When Sr<sub>2</sub>Ti<sub>2</sub>Sb<sub>2</sub>OF<sub>2</sub> (space group #139) is calculated with r2SCAN, the work of adhesion W<sub>ad</sub> on Al(001) (r2SCAN) is 1.57 J/m2 and the r2SCAN wetting ratio with Al(001) is 0.73.
When double perovskite Ba<sub>2</sub>YNbO<sub>6</sub> is calculated with r2SCAN, the work of adhesion W<sub>ad</sub> on Al(001) (r2SCAN) is 0.72 J/m2 and the r2SCAN wetting ratio with Al(001) is 0.34.
We ran r2SCAN on GaSbO<sub>4</sub> (space group #109) (partner: Al(001), face: (1 0 0)) and found that its work of adhesion W<sub>ad</sub> on Al(001) (r2SCAN) is 1.85 J/m2, its r2SCAN wetting ratio with Al(001) is 0.862 and its specific interfacial energy in contact with aluminum (001) using the r2SCAN functional is 0.46 J/m2.